First-principles data

crystal; system; method; result
INT2 structure on the aqueous-phase pathway for Si–O scission of Si(OSiH3)3-OSiH3 (a molecular model of SiO2) by the HF2⁻ anion; "3 further explicit waters, etchant at 1 mol/L, associative path; at this point: adduct"; ωB97M-V/SMD//B3LYP-D4; "Wiberg bond index of the Si–O bond to the leaving group 0.41; IAO charge on the central Si atom 1.90 e; leaving-oxygen IAO charge -0.89 e; Si-F WBO (newly formed bond) 0.50"
first transition state in the aqueous cleavage of the Si-O bond of SiF-O at a corner of the cage Si4O6, whose other corners bear H (a cluster model of SiO2) by OH⁻; "3 further explicit waters, etchant at 1 mol/L, associative path; at this point: Si-O forms and H transfer"; ωB97M-V/SMD//B3LYP-D4; "Wiberg bond index of the Si–O bond to the leaving group 0.71; IAO charge on the central Si atom 1.99 e; leaving-oxygen IAO charge -1.01 e; Wiberg bond index of the forming Si–O bond 0.07"
second transition state in the aqueous cleavage of the Si-O bond of SiF3-OSiH3 (a cluster model of SiO2) by HF with HCl; "3 further explicit waters, etchant at 1 mol/L, its parts already together, associative path; at this point: H transfer"; ωB97M-V/SMD//B3LYP-D4; "Wiberg bond index of the Si–O bond to the leaving group 0.59; IAO charge on the central Si atom 2.06 e; leaving-oxygen IAO charge -0.90 e"
fourth transition state in the aqueous cleavage of the Si-O bond of SiF-O at a corner of the cage Si4O6, whose other corners bear H (a cluster model of SiO2) by H3PO4; "3 further explicit waters, etchant at 1 mol/L, associative path; at this point: Si-O breaks"; ωB97M-V/SMD//B3LYP-D4; "Wiberg bond index of the Si–O bond to the leaving group 0.19; IAO charge on the central Si atom 1.89 e; leaving-oxygen IAO charge -0.88 e"
first transition state in the aqueous cleavage of the Si-O bond of SiH-O at a corner of the cage Si4O6, whose other corners bear H (a cluster model of hydrogen silsesquioxane) by acid hydrolysis with H3O⁺; "3 further explicit waters, etchant at 1 mol/L, associative path; at this point: Si-O forms"; ωB97M-V/SMD//B3LYP-D4; "Wiberg bond index of the Si–O bond to the leaving group 0.69; IAO charge on the central Si atom 1.61 e; leaving-oxygen IAO charge -1.01 e; Wiberg bond index of the forming Si–O bond 0.15"
first transition state in the aqueous cleavage of the Si-O bond of Si(NH2)3-OSiH3 (a cluster model of silicon oxynitride) by OH⁻; "3 further explicit waters, etchant at 1 mol/L, associative path; at this point: Si-O forms and H transfer"; ωB97M-V/SMD//B3LYP-D4; "Wiberg bond index of the Si–O bond to the leaving group 0.63; IAO charge on the central Si atom 1.76 e; leaving-oxygen IAO charge -1.03 e; Wiberg bond index of the forming Si–O bond 0.20"
first intermediate species in the splitting of the Si–O linkage of Si(OSiH3)F2–OSiH3 (a molecular cluster model of SiO2) by HF attack in water; "1 further explicit water, etchant at 1 mol/L, associative path; at this point: adduct"; ωB97M-V/SMD//B3LYP-D4; "Wiberg bond index of the Si–O bond to the leaving group 0.60; IAO charge on the central Si atom 2.00 e; leaving-oxygen IAO charge -0.95 e"
second transition state in the aqueous cleavage of the Si-O bond of Si(OSiH3)(OH)2-OSiH3 (a cluster model of SiO2) by HF with acetic acid; "3 further explicit waters, etchant at 1 mol/L, its parts already together, associative path; at this point: H transfer"; ωB97M-V/SMD//B3LYP-D4; "Wiberg bond index of the Si–O bond to the leaving group 0.43; IAO charge on the central Si atom 1.91 e; leaving-oxygen IAO charge -0.89 e"
the second intermediate in the aqueous cleavage of the Si-O bond of SiF3-OPO(OH)2 (a cluster model of phosphosilicate glass) by HF2⁻; "3 further explicit waters, etchant at 1 mol/L, associative path; at this point: adduct"; ωB97M-V/SMD//B3LYP-D4; "Wiberg bond index of the Si–O bond to the leaving group 0.62; IAO charge on the central Si atom 2.02 e; leaving-oxygen IAO charge -0.98 e"
first transition state in the aqueous cleavage of the Si-O bond of Si(OH)F2-OH by H3PO4; "3 further explicit waters, etchant at 1 mol/L, associative path; at this point: Si-O forms"; ωB97M-V/SMD//B3LYP-D4; "Wiberg bond index of the Si–O bond to the leaving group 0.81; IAO charge on the central Si atom 2.01 e; leaving-oxygen IAO charge -0.92 e; Wiberg bond index of the forming Si–O bond 0.23"
fourth intermediate in the aqueous cleavage of the Si-O bond of Si(NH2)3-OSiH3 (a cluster model of silicon oxynitride) by acid hydrolysis with H3O⁺; "3 further explicit waters, etchant at 1 mol/L, associative path; at this point: adduct"; ωB97M-V/SMD//B3LYP-D4; "Wiberg bond index of the Si–O bond to the leaving group 0.36; IAO charge on the central Si atom 1.76 e; leaving-oxygen IAO charge -0.84 e"
second transition state in the aqueous cleavage of the Si-O bond of Si(OH)2F-OSi(OH)3 (a cluster model of SiO2) by water (helped by ethylenediamine); "3 further explicit waters, etchant at 1 mol/L, associative path; at this point: Si-O breaks and H transfer"; ωB97M-V/SMD//B3LYP-D4; "Wiberg bond index of the Si–O bond to the leaving group 0.24; IAO charge on the central Si atom 1.92 e; leaving-oxygen IAO charge -1.04 e"
third transition state in the aqueous cleavage of the Si-O bond of SiF3-OSi(OH)3 (a cluster model of SiO2) by F⁻; "3 further explicit waters, etchant at 1 mol/L, associative path; at this point: 3 H transfers"; ωB97M-V/SMD//B3LYP-D4; "Wiberg bond index of the Si–O bond to the leaving group 0.47; IAO charge on the central Si atom 1.96 e; leaving-oxygen IAO charge -1.00 e"
the second intermediate in the aqueous cleavage of the Si-O bond of Si(OH)2F-OSiH3 (a cluster model of SiO2) by acid hydrolysis with H3O⁺; "4 further explicit waters, etchant at 1 mol/L, associative path; at this point: adduct"; ωB97M-V/SMD//B3LYP-D4; "Wiberg bond index of the Si–O bond to the leaving group 0.68; IAO charge on the central Si atom 1.93 e; leaving-oxygen IAO charge -1.03 e"
the second intermediate in the aqueous cleavage of the Si-O bond of Si(NHSiH3)(OSiH3)(OH)-OSiH3 (a cluster model of silicon oxynitride) by HF; "3 further explicit waters, etchant at 1 mol/L, associative path; at this point: adduct"; ωB97M-V/SMD//B3LYP-D4; "Wiberg bond index of the Si–O bond to the leaving group 0.67; IAO charge on the central Si atom 1.88 e; leaving-oxygen IAO charge -1.01 e; Si-F WBO (newly formed bond) 0.52"
the first transition state in the aqueous cleavage of the Si-O bond of Si(OSiH3)3-OSiH3 (a cluster model of SiO2) by HF with H3O⁺; "3 further explicit waters, etchant at 1 mol/L, its parts already together, associative path; at this point: Si-F forms and 2 H transfers"; ωB97M-V/SMD//B3LYP-D4; "Wiberg bond index of the Si–O bond to the leaving group 0.57; IAO charge on the central Si atom 1.89 e; leaving-oxygen IAO charge -0.98 e; Wiberg bond index of the forming Si–F bond 0.23"
the second intermediate in the aqueous cleavage of the Si-O bond of Si(OSi(OH)3)(OH)2-OSi(OH)3 (a cluster model of SiO2) by HF2⁻; "3 further explicit waters, etchant at 1 mol/L, associative path; at this point: adduct"; ωB97M-V/SMD//B3LYP-D4; "Wiberg bond index of the Si–O bond to the leaving group 0.37; IAO charge on the central Si atom 1.94 e; leaving-oxygen IAO charge -0.89 e; Si-F WBO (newly formed bond) 0.52"
the third transition state in the aqueous cleavage of the Si-O bond of SiF3-OGe(OH)3 (a cluster model of SiGe's oxide) by H3PO4; "3 further explicit waters, etchant at 1 mol/L, associative path; at this point: H transfer"; ωB97M-V/SMD//B3LYP-D4; "Wiberg bond index of the Si–O bond to the leaving group 0.47; IAO charge on the central Si atom 1.96 e; leaving-oxygen IAO charge -0.87 e"
the fourth transition state in the aqueous cleavage of the Si-O bond of Si(NH2)2(OH)-OSiH3 (a cluster model of silicon oxynitride) by water; "3 further explicit waters, in pure water, associative path; at this point: Si-O breaks"; ωB97M-V/SMD//B3LYP-D4; "Wiberg bond index of the Si–O bond to the leaving group 0.12; IAO charge on the central Si atom 1.83 e; leaving-oxygen IAO charge -1.04 e"
second intermediate species formed as HF splits the silicon–oxygen bond of Si(OSiH3)(OH)2-OSiH3 (a cluster mimicking SiO2) in aqueous solution; "3 further explicit waters, etchant at 1 mol/L, associative path; at this point: adduct"; ωB97M-V/SMD//B3LYP-D4; "Wiberg bond index of the Si–O bond to the leaving group 0.39; IAO charge on the central Si atom 1.93 e; leaving-oxygen IAO charge -0.85 e; Si-F WBO (newly formed bond) 0.52"
first transition state in the aqueous cleavage of the Si-O bond of Si(OSi(OH)3)2(OH)-OSi(OH)3 (a cluster model of SiO2) by HF; "3 further explicit waters, etchant at 1 mol/L, associative path; at this point: Si-F forms and H transfer"; ωB97M-V/SMD//B3LYP-D4; "Wiberg bond index of the Si–O bond to the leaving group 0.69; IAO charge on the central Si atom 1.93 e; leaving-oxygen IAO charge -1.01 e; Wiberg bond index of the forming Si–F bond 0.22"
the third transition state in the aqueous cleavage of the Si-O bond of Si(OH)3-OSi(OH)F2 (a cluster model of SiO2) by HF with H3O⁺; "3 further explicit waters, etchant at 1 mol/L, its parts already together, associative path; at this point: Si-O breaks and H transfer"; ωB97M-V/SMD//B3LYP-D4; "Wiberg bond index of the Si–O bond to the leaving group 0.21; IAO charge on the central Si atom 1.98 e; leaving-oxygen IAO charge -0.90 e"
TS1 for Si–O cleavage by HF in the SiO2 cluster model Si(OH)3-OSi(OSiH3)3 in aqueous solution; "3 further explicit waters, etchant at 1 mol/L, associative path; at this point: Si-F forms and 3 H transfers"; ωB97M-V/SMD//B3LYP-D4; "Wiberg bond index of the Si–O bond to the leaving group 0.61; IAO charge on the central Si atom 1.90 e; leaving-oxygen IAO charge -1.02 e; Wiberg bond index of the forming Si–F bond 0.25"
third transition state in the aqueous cleavage of the Si-O bond of Si(OH)F2-OSi(OH)3 (a cluster model of SiO2) by HF2⁻ with NH4⁺; "3 further explicit waters, etchant at 1 mol/L, its parts already together, associative path; at this point: H transfer"; ωB97M-V/SMD//B3LYP-D4; "Wiberg bond index of the Si–O bond to the leaving group 0.41; IAO charge on the central Si atom 1.96 e; leaving-oxygen IAO charge -0.91 e"